Simulation summary

With BEEF-vdW, we obtain for monoclinic WIr2 (space group C2/m) a ΔE_f of -0.22 eV atom⁻¹.
Calculations on orthorhombic Cu3AsSeS3 (space group Aem2) with r2SCAN yield a ΔE_f of -0.27 eV atom⁻¹.